Calculated properties

Nb4 cluster adsorbed on monolayer MoTe2, most stable configuration found, no reaction with the surface by r2SCAN+rVV10 (remark: this method missed its lab check; rests on an intact structure that is metastable against reacting with the surface) -> island binding energy per atom with respect to well-separated adatoms (> 0 if bound) 1.77 eV, binding energy of one atom to the rest of the adsorbed cluster, relative to an isolated adatom (positive if bound) 2.73 eV, E_2 + E_2 − E_N (adsorbed clusters, N the total number of atoms) 4.09 eV
Re substituted at the Zr position in non-crystalline Ru50Zr50, mean value over the sites sampled by PBEsol on r2SCAN geometries (remark: not checked against measurements; a learned potential made the glass; only 1 site gave a value; sites were chosen for an easy hop of the host's atom) -> defect-pair binding energy with a neighbouring V_Zr (positive: attractive, negative: repulsive) -0.03 eV, migration barrier into a neighboring Zr vacancy 0.82 eV
amorphous gallium zinc oxide with an atomic Ga:Zn ratio of 1:5, Zn atom (bonded to 4 O; 3.85 Å from the defect) (the lower in coupling of 2 such) at an O vacancy (charge 0; the missing O was bonded to 4 Zn; nearest metals Zn at 1.3 Å, Zn at 1.7 Å, Zn at 1.8 Å, Zn at 2.9 Å and Zn at 3.5 Å) by DFT (r2SCAN) (remark: such values missed their lab check; a learned potential made the glass) -> C_Q (e²qQ/h) of ⁶⁷Zn 19.2 MHz, asymmetry parameter of the nuclear quadrupole interaction 0.88
product complex of the gas-phase silylation Ni(EtCp)2 + SiH4 → Ni(EtCp)(SiH3) + EtCpH, triplet; EtCpH: 1-ethylcyclopentadiene by ωB97X-D3(BJ) -> length of the Ni–C bond that is cleaved in the reaction 2.43 angstrom, Mayer bond order of the Ni–C bond broken in the reaction 0.45, length of the H–Si bond that is cleaved in the reaction 2.65 angstrom, Mayer bond order of the H–Si bond broken in the reaction 0.00, distance between the Ni and Si atoms that become bonded in the reaction 2.34 angstrom, Mayer bond index of the Ni-Si bond that the reaction creates 0.91
amorphous indium gallium zinc oxide with an atomic ratio of In:Ga:Zn = 4:1:1, O atom (neighbours Ga at 1.91 Å (which has 5 O), Ga at 2.05 Å (4 O), In at 2.10 Å (5 O), In at 2.24 Å (6 O); 2.73 Å from the defect) at an O vacancy with one H 2.0 Å away (charge 0; as H on metal; the missing O was bonded to 3 In and 1 Zn; the metals nearest to the vacant site are In at 1.9 Å, Ga at 1.9 Å, In at 2.5 Å, In at 3.0 Å and Zn at 3.0 Å) by HSE06 on r2SCAN geometries (remark: not checked against measurements; a learned potential made the glass; the structure isn't a minimum in HSE06; it may ionize in a larger cell; this form is never the stable one in HSE06) -> Fermi contact coupling A_iso of ¹⁷O -29.8 MHz, ¹⁷O hyperfine principal value (smallest in magnitude) -22.7 MHz, intermediate-magnitude ¹⁷O A-tensor principal component -22.8 MHz, largest-magnitude principal value of the ¹⁷O hyperfine tensor -44.0 MHz
β-trisilicon tetranitride, Ti-Al pair (Ti(Si)–Al(Si)), charge 0, spin 1/2, about C1 symmetry, nucleus: N with 3 Si at 1.74 to 1.76 Å, 2.86 Å from the atom with the most spin by r2SCAN on HSE06 geometries (remark: in a test radical the isotropic part was over 25% off the all-electron value) -> isotropic hyperfine parameter A_iso of ¹⁴N 7.41 MHz, ¹⁴N anisotropic hyperfine constant b (A∥ = a + 2b) 5.65 MHz
H/Ru(0001) (1 ML, fcc hollow), N atom (in a molecule with no bond to the surface; bonded to 2 C and Si) of intact adsorbed SiMe3(NEt2), coverage = 0.99/nm2 by r2SCAN ΔSCF on r2SCAN+rVV10 geometries (remark: not checked against measurements; at best metastable, as a reacted form is lower; the hole is probably overscreened in this small cell) -> core-level N 1s binding-energy shift (relative to N bonded to 2 C and Si in gaseous SiMe3(NEt2), after adding the adsorbate-free surface's work function) -0.78 eV, final-state (screening) part of the N 1s shift (relative to N bonded to 2 C and Si in gaseous SiMe3(NEt2), after adding the adsorbate-free surface's work function) -1.56 eV
bare Cu(100), ordered monolayer of the carboxylic acid C12H22O2 (R-COOH → RCOO* + ½ H2, R = undec-10-enyl), 4.51 molecules per nm², 2 per cell by rev-vdW-DF2 (remark: not checked against measurements) -> ΔE_rxn per molecule (vs uncoated surface + gas, negative if favourable) -1.74 eV, ΔE_rxn per unit area (vs uncoated surface + gas, negative if exothermic) -7.8 eV/nm², bare-substrate work function 4.81 eV